r²SCAN+U predicts that trivanadium heptoxide (V<sub>3</sub>O<sub>7</sub>) (No. 15) (remark: the magnetic order is undecided) has a maximum local moment m<sub>max</sub> of 0.71 μ_B, a net magnetization of 0.10 T and an energy gain of the FM state over the most stable alternative spin configuration of 0.0 meV per magnetic atom.
r2SCAN gives the (010) surface of TiTa2O6 (C2/m) a surface formation energy of 0.9 J/m².